Simulation summary

Na4BaAs2 (R-3m), neutral As vacancy, 28-atom cell; DFT (PBEsol); net spin magnetic moment per cell: 0.922 Bohr magnetons; largest local magnetic moment (spin contribution): 0.029 Bohr magnetons